Calculated properties

crystal; space group; system; functional; N(E) within ~0.4 eV of EF [states/eV per atom]
tetragonal IrRh₆Zn; P4/mmm; neutral missing Ir atom (V_{Ir}), 32-atom cell; MS2; 1.043
hexagonal WTiMo₂Te₈; P6̄m2; I replacing Te (I_{Te}) (site 1 of 4), 1 in 24; BEEF-vdW; 0.413